Calculated properties

crystal, space group, system, functional, share of the equilibrium shape on {−121} [%]
ZrLu2O5, P-1, face: (-1 2 1), r2SCAN, 22